{"compound": "In2 N4 Sc1 Y1", "space_group": "I4̄m2, tetragonal", "method": "LMBJ", "electron effective mass [m_0]": 0.26}